Simulation summary

ZrTi5N6 (10-1) surface (space group C2/m); r²SCAN; surface energy: 1.48 J/m²
LaBiAl2O6 (02-21) surface (space group R3); r²SCAN; surface energy: 1.33 J/m²
VMn7Co4Zn2Ga2 (100) surface (space group P-42m); r²SCAN; surface energy: 1.98 J/m²
Sc3Al5O12 (space group Ia-3d), (100) surface; r²SCAN (remark: may be polar); surface energy: 2.57 J/m²
bazirite (barium zirconium silicate), (10-12)-oriented surface; r²SCAN; surface energy: 1.37 J/m²
Rh2PdSi (001) surface (space group Pnma); r²SCAN; surface energy: 2.12 J/m²
BaPd5 (10-10) surface (space group P6/mmm); r²SCAN; surface energy: 1.27 J/m²
LuGa2Al (010) surface (space group Cmcm); r²SCAN; surface energy: 1.07 J/m²
Y7In2CN4 (0001) surface (space group P-3m1); r²SCAN; surface energy: 1.24 J/m²
Sm4TaN5 (100) surface (space group C2/m); r²SCAN; surface energy: 1.40 J/m²
NaMgBr3 (101) surface (space group Pnma); r²SCAN; surface energy: 0.24 J/m²
Ba6PtGeBi (0001) surface (space group P-6); r²SCAN; surface energy: 0.37 J/m²
LaLu2Si6N11 (110) surface (space group P4bm); r²SCAN; surface energy: 2.22 J/m²
OsTc5N3 (0001) surface (space group R3m); r²SCAN; surface energy: 1.74 J/m²
BaCuAuO4 (100) surface (space group C2/m); r2SCAN+rVV10; surface energy: 0.50 J/m²
LiNi2Be (space group Fm-3m), (100) surface, no spin; GGA-PBEsol; surface energy: 1.99 J/m²
TiSn2O4 (space group P42/mbc), (110) surface; r²SCAN; surface energy: 0.27 J/m²
PdVB5P6O26 (17-1) surface (space group P2); r²SCAN (remark: perhaps lowered by a distortion); surface energy: 1.27 J/m²
TlSr2LaO4 (100) surface (space group P4/mmm); r²SCAN (remark: perhaps lowered by a distortion); surface energy: 0.26 J/m²
Li8Sb (10-13) surface (space group P-3m1); r²SCAN; surface energy: 0.52 J/m²
V4CAs3 (10-13) surface (space group P63/mmc); GGA-PBEsol; surface energy: 1.92 J/m²
K2MnV2O7 (001) surface (space group P-421m); r2SCAN+U; surface energy: 0.35 J/m²
YbNiC2 (102) surface (space group Amm2); GGA-PBEsol; surface energy: 1.57 J/m²
3C-SiC (space group F-43m), (331) surface; r²SCAN (remark: may be polar); surface energy: 3.73 J/m²; vs experiment: SiC (hexagonal, P63mc): mean surface energy 3 J/m²
Na2AgAl4Si2 (001) surface (space group I4/mmm); r²SCAN; surface energy: 0.27 J/m²
V4NiB4 (010) surface (space group Immm); r²SCAN; surface energy: 2.99 J/m²
anticotunnite lithium oxide (100) surface; r²SCAN; surface energy: 0.81 J/m²
Ca3WO6 (tricalcium tungstate) (space group P21/c), (11-1)-oriented surface; r²SCAN; surface energy: 1.19 J/m²
ZnBe31O32 (211) surface (space group I-4m2); r²SCAN; surface energy: 2.36 J/m²
PdCu5Zn6 (space group P-3m1), (11-20) surface; r²SCAN; surface energy: 1.34 J/m²
kesterite copper zinc germanium sulfide (213) surface (space group I-4); r²SCAN (remark: may be polar); surface energy: 0.61 J/m²
AlWO4 (space group C2/m), (11-1) surface; r2SCAN+U; surface energy: 1.64 J/m²